{"compound": "MgYAu4Zn2", "space_group": "R-3m, rhombohedral", "system": "(11-20) face, 11.2 Å slab", "method": "HSE06", "remark": "doubtful: it includes the strain energy of another functional's geometry", "surface energy [J/m²]": 1.03}
{"compound": "K2MgCoH6", "space_group": "P-3m1, trigonal", "system": "(11-20) face, 11.5 Å slab", "method": "r2SCAN+rVV10", "density of states within about 0.2 eV of the Fermi level [states/eV per atom]": 0.302}